- TiNi2Cu (Pmmn), (100) facet, d_slab = 8.3 Å: optPBE-vdW work function φ 4.73 eV
- ordered W0.75Mo0.25 (I4/mmm), (100) facet, d_slab = 4.5 Å: DFT (PBEsol) work function φ 4.59 eV
- TiCu2 (P6/mmm), (10-10) facet, d_slab = 10.9 Å: mTASK work function φ 4.43 eV
- BaTiNiAs2 (I-4m2), (100) facet, d_slab = 10.0 Å: r2SCAN+rVV10 work function φ 3.81 eV
- Nb2Ru, (001)-oriented film, ≈10-Å-thick layer: DFT (PBEsol) work function φ 4.13 eV
- TiIrAl2, (100)-oriented film, about 8 Å thick, with platinum in place of the outermost aluminum: DFT (PBEsol) work function φ 4.76 eV
- CaY2Ru (P4/mmm), (110) facet, d_slab = 4.8 Å: rev-vdW-DF2 work function φ 3.19 eV
- Ti2NiAs (P21/m), (010) surface, 5.4 Å film: DFT-LDA work function φ 3.76 eV
- YbNi2B2C (I4/mmm), (100) facet, d_slab = 6.9 Å: HSE06 hybrid DFT work function φ 3.84 eV
- CaYPd4Al2 (P-6m2), (11-20) surface, 4.3 Å film: HSE06 hybrid DFT work function φ 3.65 eV
- BaFe2Si2 (I4/mmm), (101) facet, d_slab = 11.4 Å: r2SCAN meta-GGA work function φ 3.96 eV
- SrPdAuSn2 (P4/nmm), (100) facet, d_slab = 9.3 Å: HSE06 hybrid DFT work function φ 4.01 eV